Calculated properties

## Zr₂MoPt (space group No. 225)
TM results
electronic DOS in a window of about ±0.2 eV centered on the Fermi energy: 0.415 states/eV per atom
mean Fermi speed: 4.375 10⁵ m/s